[HSE06 ΔSCF on r2SCAN+rVV10 geometries] bare, unpassivated (110) GaAs, surface As atom (bonded to 3 Ga, and to Ga of the adsorbate; 0.2 Å below the adsorbate-free surface's top heavy atom) beside intact adsorbed GaEt3, coverage 0.74 × 10¹⁴ cm⁻² (remark: its lab check passed, but had no case like this; its calibration, in a metal, may not carry over; at best metastable, as a reacted form is lower): As 3d5/2 BE (vs. E_vac of the adsorbate-free surface, one-point calibration to experiment) = 45.76 eV